We ran DFT (r2SCAN) on PbAs2O6 [P-31m] and found that its theoretical band gap is 2.95 eV.

When a (101)-oriented copper monoxide surface [P4_2/mmc, tetragonal] (7.6-Å-thick slab) is calculated with DFT (PBEsol), the mean distance to the nearest neighbour is 1.867 Å, the distance between the film's outermost nuclei is 6.108 Å and the shortest distance between two atoms is 1.830 Å.

We ran DFT (PBEsol) on delta′-niobium(III) nitride [P6_3/mmc, hexagonal] and found that its density of states within about 0.4 eV of the Fermi level is 0.217 states/eV per atom.

We ran DFT (PBEsol) on Fe3NiB2 [Fmm2, orthorhombic] and found that its density of states within about 0.4 eV of the Fermi level is 0.778 states/eV per atom, its spin polarisation near the Fermi level is -20.49 % and its largest spin moment on one atom is 1.974 μB.